Calculated properties

[r2SCAN] BaMg₃Zn₂ in P6/mmm, (202̄1) face: surface energy = 0.70 J m-2